ωB97M-V/SMD//B3LYP-D4 gives the aqueous cleavage of the Si-Si bond of SiF3-SiH2CH3 (a cluster model of carbon-doped silicon) by F⁻ (3 added explicit waters, c(etchant) = 1 mol/L, along the associative path) (remark: this method missed its lab check) a relative electronic energy of the first intermediate (adduct, separated reactants = 0) of -87.3 kJ/mol, a second-transition-state electronic energy ΔE measured from the isolated reactants (Si–O bond making) of -69.0 kJ/mol, an E_el(INT2, adduct) − E_el(separated reactants) of -75.7 kJ/mol, an electronic energy of the third transition state relative to the separated reactants (Si-Si breaks and H transfer) of 19.4 kJ/mol and an E_elec(PC) rel. to isolated reactants of -202.0 kJ/mol.
ωB97M-V/SMD//B3LYP-D4 gives In-As bond oxidation in an aqueous medium with Cl2 as the oxidizing agent (InAs represented by an In(OH)2(H2O)-AsH2 cluster) (explicit solvation by 3 extra waters, 1 molar etchant, oxidation in more than one elementary step) (remark: this method missed its lab check; includes the metal's uptake of water; the metal may hold too few waters) an electronic energy of the first intermediate relative to the separated reactants (with the bond whole and a new group other than water on the metal after the oxidant has split) of -339.6 kJ/mol and an electronic energy of the second intermediate relative to the separated reactants (with the bond whole and a new group other than water on the metal after the oxidant has split) of -336.0 kJ/mol.